According to PBEsol, MgSi8C8(0001) (space group P-6m2) has a γ_surf of 2.78 J m⁻².

At the r2SCAN+rVV10 level, (NO2)NbF6(100) (space group Cmmm) shows a γ_surf of 0.16 J m⁻².

At the r2SCAN+rVV10 level, BaBe8As2P4(001) (space group Immm) shows a γ_surf of 0.83 J m⁻².

At the r²SCAN level, Os4AlSi3(3-1-21) (space group R3) shows a γ_surf of 2.60 J m⁻².